rhombohedral perovskite LaAlO3, (Hf_Al–Sr_La) defect complex, charge-state-specific ground-state geometry by HSEsol (remark: one charge would lose its carrier to a band; not checked against measurements) → ε(+/2+) − Ev 0.00 eV